Calculated properties

AgIn$_{2}$Sn$_{2}$ [I4mm], (110) slab, 11.5-Å-thick slab by r2SCAN meta-GGA (remark: doubtful: the cells may differ in a second way, such as a distortion that only some of them made, so their differences needn't come from the stated change) -> surface energy 0.4 J/m2
La$_{3}$Ni$_{2}$Ge$_{2}$ [Immm], (010) slab, 8.6-Å-thick slab by SevenNet-l3i5 (machine-learned potential) -> surface energy 0.9 J/m2
Ga2Al3Sb2P3 [Cm] by PBEsol+D3(BJ) (remark: doubtful: it includes the strain energy of another functional's geometry) -> formation energy -0.3 eV/atom
chalcopyrite ZnGeP$_{2}$ [I-42d], point defect Bi$_\text{Ge}$, 1/16 substitution by r2SCAN meta-GGA (remark: doubtful) -> substitution energy 2.1 eV
Zn$_{2}$SeTe [Pmm2], point defect Sb$_\text{Se}$ (site 2 of 2), 1/6 substitution by r2SCAN meta-GGA -> lattice constant a 4.214 Å, lattice constant b 12.30 Å, lattice constant c 6.019 Å, mean distance from the doped site to its 4 nearest neighbours 2.590 Å, change in volume per atom 1.736 %
Ir$_{4}$CoAl$_{5}$ [P4/mmm], (110) slab, 8.4-Å-thick slab by PET-OMat-S (machine-learned potential) -> surface energy 1.9 J/m2
AgCu$_{4}$In [F-43m], neutral point defect Ag$_\text{Cu}$, 24-atom host supercell, chemical potentials taken from the elemental phases by r2SCAN meta-GGA -> formation energy 0.5 eV
CdZn$_{3}$Se$_{2}$Te$_{2}$ [P3m1], (11-20) slab, 10.5-Å-thick slab by HISS -> computed smallest direct gap 2.554 eV
Al$_{2}$GeTe [I-42d], (110) slab, 14.8-Å-thick slab by HSE06 hybrid DFT -> ionization potential 5.2 eV
Ti$_{2}$V$_{2}$GaS$_{8}$ [Imm2], point defect Sn$_\text{Ti}$, 1/4 substitution by r2SCAN meta-GGA -> density of states within about 0.4 eV of the Fermi level 0.250 states/eV per atom, spin polarisation near the Fermi level 38.45 %, net spin moment of the cell 9.185 μB, largest spin moment on one atom 1.821 μB
RaAs2O6 [P-31m], (10-11) surface, 3.5 Å film by HISS -> ionization potential 8.6 eV
cubic perovskite BaMoO$_{3}$ [Pm-3m], point defect Na$_\text{Ba}$, doped with 7.14% sodium by DFT (PBEsol) -> density of states within about 0.4 eV of the Fermi level 0.378 states/eV per atom
SnGe$_{2}$ [C2/m], (100) slab, slab thickness 6.3 Å, H-passivated by DFT (PBEsol) -> ionization potential 4.6 eV
Mo$_{2}$As$_{3}$ [P2$_{1}$/m], (001) slab, 8.6-Å-thick slab by HSE06 hybrid DFT -> work function 4.9 eV
MgRhPdZn [F-43m], (110) slab, 6.4-Å-thick slab by PET-OMAD-S (machine-learned potential) -> surface energy 1.5 J/m2
ZrTi$_{2}$Sn$_{2}$S$_{10}$ [C2/m], 2D form, thickness 1 layer by DFT-LDA -> computed smallest direct gap 0.807 eV
IrCo$_{8}$ [I4/mmm], (001) slab, 5.3-Å-thick slab by HSE06 hybrid DFT (remark: doubtful: the cells may be in different spin or electronic states, so their differences needn't come from the stated change) -> magnetic moment 1.9 μB/atom
Y$_{2}$AuP$_{2}$O [C2/m], (110) slab, 3.8-Å-thick slab by HSE06 hybrid DFT (remark: doubtful: it includes the strain energy of another functional's geometry) -> surface energy 0.9 J/m2
3R beta-CuCNS [R3m], point defect Ni$_\text{Cu}$, 1/8 substitution by vdW-DF2 (remark: doubtful: it includes the strain energy of another functional's geometry) -> substitution energy 0.5 eV
NbMo$_{5}$ [C2/m], point defect Ta$_\text{Nb}$, 1/6 substitution by MACE-MPA-0 (machine-learned potential) -> substitution energy -0.1 eV
Sr$_{2}$Pd$_{4}$As$_{3}$ [I-4m2], (100) slab, 8.5-Å-thick slab by HSE12s -> computed band gap 0.0 eV
La$_{6}$SbBi$_{2}$As$_{3}$ [C2] by PET-OMAD-S (machine-learned potential) -> shear modulus (Hill average) 14.12 GPa, Young's modulus (Hill average) 38.87 GPa, highest zone-centre vibration of the computed cell 135.4 cm⁻¹, energy of mixing from La6SbBi5 and La6SbAs5 in the C2/m structure 10.93 meV/atom, Poisson's ratio (Hill average) 0.377, longitudinal speed of sound in a polycrystal 3.217 km/s
Pt$_{2}$Ni$_{3}$CuAl$_{6}$ [Cm], point defect Co$_\text{Pt}$ (next to 8 Al, 1 Cu, 4 Ni and 1 Pt), 1/6 substitution by DFT (PBEsol) -> density of states within about 0.4 eV of the Fermi level 0.351 states/eV per atom
MnNi4Si2Ge4 [I-42m] by MACE-MPA-0 (machine-learned potential) -> formation energy -0.2 eV/atom
Ga6AlAs4Sb3 [P1], neutral As-on-Sb antisite (site 3 of 3), 28-atom cell by r2SCAN meta-GGA -> computed widest gap near the Fermi level 0.572 eV, computed gap between filled and empty levels 0.572 eV
SrAu$_{3}$Zn$_{2}$ [P6/mmm], point defect Al$_\text{Zn}$, 1/12 substitution by r2SCAN meta-GGA -> lattice constant a 5.868 Å, lattice constant c 4.055 Å, mean distance from the doped site to its 6 nearest neighbours 2.617 Å, change in volume per atom 0.164 %
Ba$_{2}$ScPd$_{4}$Sb$_{3}$ [C222], point defect Rb$_\text{Ba}$, 1/6 substitution by r2SCAN meta-GGA -> lattice constant a 6.575 Å, lattice constant b 6.593 Å, lattice constant c 11.16 Å, mean distance from the doped site to its 16 nearest neighbours 3.607 Å, change in volume per atom -0.057 %
CsKAcBiTe4 [P2/m] by r2SCAN meta-GGA -> bulk modulus 25 GPa
Al6N5P [P31m], neutral N-on-Al antisite (site 2 of 3), 36-atom cell, from the pure elements by r²SCAN+D4 (remark: doubtful: it includes the strain energy of another functional's geometry) -> formation energy 10.2 eV
Fr$_{2}$PtH$_{2}$ [I4/mmm], (100) slab, 4.4-Å-thick slab by HSE06 hybrid DFT (remark: doubtful: it includes the strain energy of another functional's geometry) -> surface energy 0.2 J/m2
YAlGeO$_{5}$ [Pbam], point defect Cd$_\text{Al}$, 1/4 substitution by AM05 (remark: doubtful) -> net spin moment of the cell 0.499 μB, largest spin moment on one atom 0.082 μB
Hg$_{2}$Zn$_{5}$Se$_{7}$ [Imm2] by HSE06 hybrid DFT -> lattice constant a 4.113 Å, lattice constant b 28.86 Å, lattice constant c 5.847 Å